{"formula": "gaseous Hf(EtCp)", "case": "name: (ethylcyclopentadienyl)hafnium", "xc": "B2GP-PLYP-D3(BJ)//ωB97X-D3(BJ)", "remark": "not checked against measurements; spin-contaminated", "vertical IE [eV]": 5.82, "EA (vertical) [eV]": 0.15}
{"formula": "gaseous PMe2(NEt2)", "case": "name: (diethylamino)dimethylphosphine", "xc": "B2GP-PLYP-D3(BJ)//ωB97X-D3(BJ)", "remark": "not checked against measurements", "vertical IE [eV]": 7.94, "ionization energy (adiabatic) [eV]": 6.91}
{"formula": "gaseous TeHCl", "case": "name: chlorohydridotellurium", "xc": "B2GP-PLYP-D3(BJ)//ωB97X-D3(BJ)", "remark": "not checked against measurements", "vertical IE [eV]": 8.89, "ionization energy (adiabatic) [eV]": 8.86, "EA (vertical) [eV]": 0.60, "first VDE of the corresponding monoanion [eV]": 2.64}
{"formula": "gaseous InH2Cl", "case": "name: chlorodihydridoindium", "xc": "B2GP-PLYP-D3(BJ)//ωB97X-D3(BJ)", "remark": "not checked against measurements", "vertical IE [eV]": 10.72, "ionization energy (adiabatic) [eV]": 10.07, "EA (vertical) [eV]": 0.40, "adiabatic electron affinity (AEA) [eV]": 1.01, "first VDE of the corresponding monoanion [eV]": 1.93}
{"formula": "gaseous Mg(NMe2)", "case": "name: (dimethylamido)magnesium", "xc": "ωB97M-V//ωB97X-D3(BJ)", "remark": "not checked against measurements", "vertical IE [eV]": 6.98, "EA (vertical) [eV]": 1.11, "adiabatic electron affinity (AEA) [eV]": 1.22, "first VDE of the corresponding monoanion [eV]": 1.25}
{"formula": "gaseous Ni(vtms)(CO)2", "case": "name: dicarbonyl(vinyltrimethylsilane)nickel", "xc": "B2GP-PLYP-D3(BJ)//ωB97X-D3(BJ)", "remark": "not checked against measurements; the double hybrid and the other functionals disagree", "vertical IE [eV]": 9.29, "ionization energy (adiabatic) [eV]": 8.91}
{"formula": "gaseous SiH2Et", "case": "name: ethyldihydridosilicon", "xc": "CCSD(T)//ωB97X-D3(BJ)", "remark": "not checked against measurements", "vertical IE [eV]": 8.05, "ionization energy (adiabatic) [eV]": 7.09, "EA (vertical) [eV]": 0.69, "first VDE of the corresponding monoanion [eV]": 1.70}
{"formula": "gaseous OsF5", "case": "name: osmium pentafluoride", "xc": "r2SCAN-D4//ωB97X-D3(BJ)", "remark": "not checked against measurements", "vertical IE [eV]": 11.19, "ionization energy (adiabatic) [eV]": 10.73, "EA (vertical) [eV]": 3.12, "adiabatic electron affinity (AEA) [eV]": 3.73, "first VDE of the corresponding monoanion [eV]": 4.47}
{"formula": "gaseous Ti(NCO)(OMe)3", "case": "name: (isocyanato)trimethoxotitanium", "xc": "B2GP-PLYP-D3(BJ)//ωB97X-D3(BJ)", "remark": "not checked against measurements", "vertical IE [eV]": 10.01, "ionization energy (adiabatic) [eV]": 9.35, "EA (vertical) [eV]": -0.27, "adiabatic electron affinity (AEA) [eV]": 0.82, "first VDE of the corresponding monoanion [eV]": 1.64}
{"formula": "gaseous GeCl(OH)2", "case": "name: chlorodihydroxogermanium", "xc": "CCSD(T)//ωB97X-D3(BJ)", "remark": "not checked against measurements", "vertical IE [eV]": 9.17, "ionization energy (adiabatic) [eV]": 7.92, "EA (vertical) [eV]": 2.12, "adiabatic electron affinity (AEA) [eV]": 3.09, "first VDE of the corresponding monoanion [eV]": 4.07}
{"formula": "gaseous TiCl4(AsH3)", "case": "name: (arsine)tetrachlorotitanium", "xc": "B2GP-PLYP-D3(BJ)//ωB97X-D3(BJ)", "remark": "not checked against measurements", "vertical IE [eV]": 9.95, "ionization energy (adiabatic) [eV]": 9.28, "EA (vertical) [eV]": 2.11, "adiabatic electron affinity (AEA) [eV]": 2.61, "first VDE of the corresponding monoanion [eV]": 2.94}
{"formula": "gaseous ZrEt4", "case": "name: tetraethylzirconium", "xc": "r2SCAN-D4//ωB97X-D3(BJ)", "remark": "not checked against measurements", "vertical IE [eV]": 7.90, "adiabatic IE with rearrangement upon ionization [eV]": 6.94, "adiabatic electron affinity (AEA) [eV]": 0.09, "first VDE of the corresponding monoanion [eV]": 0.61}